Simulation summary

RbNa2BeF6 in C2/c was studied in HSE06, where its theoretical band gap equals 3.6 eV.

Within HSE06, orthorhombic MnBiBa2Se5 in Cmc2_1, #36 is found to have a theoretical band gap of 0.0 eV.

tetragonal AgCaSF in P4/nmm, #129 was studied in r2SCAN, where its theoretical band gap equals 1.7 eV.

Within HSE06, trigonal BaSb2O6 in P-31m, #162 is found to have a theoretical band gap of 4.8 eV.

Within r2SCAN+rVV10, orthorhombic HfZnBa2Te5 in Cmc2_1, #36 is found to have a theoretical band gap of 0.5 eV.

Within HSE06, rhombohedral Cu2Ni3Si2 in R-3m, #166 is found to have a theoretical band gap of 0.0 eV.

triclinic C9H10N4O3 in P-1, #2 was studied in HSE06, where its theoretical band gap equals 3.9 eV.

Within HSE06, monoclinic C12H28B10Si2 in C2/m, #12 is found to have a theoretical band gap of 5.4 eV.